DFT results

crystal  space group  case  functional  remark  result
GdP  -  (001) film, about 8 Å thick, with Zr for the outermost Gd  PBEsol  -  mean nearest-neighbor separation 2.643 Å; geometric thickness (center to center of the outermost atoms) 5.607 Å; distance from a substituted site to the nearest host atom in the film 2.482 Å
Ni$_{4}$O$_{5}$Zn(001) surface  Immm, no. 71  14.6 Å film  r²SCAN  not the ground state  mean nearest-neighbor separation 2.051 Å; film thickness (nucleus to nucleus) 13.22 Å; shortest nearest-neighbor distance 1.990 Å
AsFe$_{3}$(10$\bar{1}$0) surface  P6$_{3}$/mmc, no. 194  8.7 Å film  PBEsol  -  mean nearest-neighbor separation 2.430 Å; film thickness (nucleus to nucleus) 7.436 Å; shortest nearest-neighbor distance 2.373 Å
BaCdBiF  -  (100) film, about 9 Å thick (on the ordered crystal's own axes), with As for the outermost Bi  PBEsol  -  mean nearest-neighbor separation 2.625 Å; geometric thickness (center to center of the outermost atoms) 6.681 Å; distance from a substituted site to the nearest host atom in the film 2.658 Å